Calculated properties

With PBEsol, we obtain for a two-dimensional structure of Hf1 Pt1 Se4 an electron affinity χ of 4.58 eV.